Task: estimate the r2SCAN+rVV10 result for the reaction Al* + 3 F* + 3 CH4(g) → Al(CH3)3(g) + 3 HF(g) at the added Al atom (originally bonded to 5 F) on AlF3/α-AlF3(01-12) with one AlF3 unit added (lateral cell area of 1.92 nm²) (remark: this method missed its lab check on which materials etch).
Answer: ΔE_rxn per atom removed (overall reaction) 9.48 eV

Task: estimate the rev-vdW-DF2//r2SCAN+rVV10 result for the reaction Al* + 3 F* + H2(g) → Al vacancy + AlHF2(g) + HF(g) at a top Al atom (originally bonded to 3 F and 3 O) on surface-fluorinated α-Al2O3(0001), 10.2 F nm⁻² (for a reconstructed variant of the surface, lateral cell area 1.37 nm²) (remark: r2SCAN+rVV10 missed its lab check on which materials etch; the starting site has a lower form; the surface has many rebuilt forms, and lower ones may exist).
Answer: ΔE_rxn per atom removed (overall reaction) 5.54 eV